Computed values

We ran DFT (PBEsol) on Cs₂ThCl₄Br₂ (C2/m, monoclinic) (remark: doubtful) and found that its hole effective mass (harmonic mean over directions) is 2.445 m_e.
We ran GFN1-xTB (tight binding) on Cu₂ZnBr₄ (I4̄2m, tetragonal) and found that its calculated band gap is 2.85 eV.
When IrRuCu₂Al₄ (Cmm2, orthorhombic) is calculated with r2SCAN meta-GGA, the cell volume per atom is 13.2 Å3/atom.
We ran PET-OMat-S (machine-learned potential) on Sc₄HfTiIn₆ (I4/mmm, tetragonal) (+1.5% biaxial strain in the (001) plane) and found that its cell volume per atom is 22.1 Å3/atom.
When Y₂Ge₂O₇ (yttrium digermanate) (C2/m, monoclinic) is calculated with GW (G0W0@HSE06), the calculated band gap is 6.92 eV.
When Hg₂Mg₂Se₃Te (P4̄m2, tetragonal) (+0.8% biaxial strain in the (100) plane) is calculated with DFT-LDA (remark: doubtful: the gap is so narrow that the bands may be crossed or inverted), the calculated band gap is 0.10 eV.
We ran PET-OMat-S (machine-learned potential) on GeSiC (Imm2, orthorhombic) (remark: without LO-TO splitting) and found that its top zone-centre optical mode is 658 cm⁻¹.
We ran DFT (PBEsol) on RbMg4P2Bi (P4/mmm) and found that its ΔHf is -0.48 eV/atom.
When HfRh₄Zn₂Ga (P4/mmm, tetragonal) is calculated with HSE06 hybrid DFT, the ΔHf is -0.97 eV/atom.
We ran CHGNet 0.3.0 (machine-learned potential) on RuAlO₄ (P2₁/c, monoclinic) and found that its G_Hill is 69.30 GPa, its VRH-averaged elastic modulus E is 184.0 GPa, its isotropic Poisson ratio (VRH) is 0.328, its polycrystalline longitudinal sound velocity is 7.175 km s⁻¹, its transverse elastic wave velocity in the polycrystal is 3.632 km s⁻¹ and its θD from elastic constants is 560.4 K.
We ran HSE06 hybrid DFT on CrVO4-type InPO4 (Cmcm) and found that its calculated band gap is 4.72 eV. Experiment gives InPO4 (Cmcm) a band gap of 3.8 eV.
When MgGa₂SeSTe₂ (P1, triclinic) is calculated with r2SCAN meta-GGA, the ΔHf is -0.79 eV/atom.